First-principles data

| Formula | Space group | Case | Method | Result |
|---|---|---|---|---|
| NiAl | Pm-3m | vacancy-mediated migration of cadmium, on Al's site, paired with a vacancy of Al | r2SCAN | Bader charge on Cd at the saddle point 0.04 e; local magnetic moment on Cd in the transition state 0 μ_B; defect relaxation volume in the saddle-point configuration 6.3 Å3; closest Cd-Ni contact in the saddle-point configuration 2.56 Å; closest Cd-Al contact in the saddle-point configuration 2.82 Å |
| CdTe | - | complex of phosphorus at the tellurium position and a tellurium vacancy, charge +1 | r2SCAN | QTAIM charge of a single Cd atom 2.0 Å away from the defect centre 0.56 e; Cd Bader charge averaged over 2 atoms located 3.4 Å from the center of the defect 0.61 e; Te Bader charge averaged over 2 atoms located 4.0 Å from the center of the defect -0.58 e; Cd Bader charge averaged over 2 atoms located 4.2 Å from the center of the defect 0.56 e; QTAIM charge of a single Cd atom 4.7 Å away from the defect centre 0.60 e; QTAIM charge of a single Te atom 5.2 Å away from the defect centre -0.59 e |
| TiC | Fm-3m | vacancy-mediated migration of cadmium, on Ti's site, paired with a vacancy of Ti | r2SCAN | Bader charge on Cd at the saddle point 0.64 e; local magnetic moment on Cd in the transition state 0 μ_B; defect relaxation volume in the saddle-point configuration 9.8 Å3; closest Cd-C contact in the saddle-point configuration 2.28 Å |
| Ta | Im-3m | substitutional cadmium impurity | r2SCAN | q_Bader(Cd) -0.73 e; local magnetic moment on Cd 0 μ_B; Ω_rel 1.6 Å3; d_min(Cd-Ta) 2.94 Å |
| TaN | P-6m2 | vacancy-mediated migration of cadmium, on Ta's site, paired with a vacancy of Ta | r2SCAN | Bader charge on Cd in the most stable configuration 0.87 e; Cd magnetic moment in the lowest-energy configuration 0.05 μ_B; relaxation volume Ω_rel of the lowest-energy state -0.8 Å3; minimum Cd-N distance in the ground state 2.30 Å; minimum Cd-Ta distance in the ground state 2.81 Å |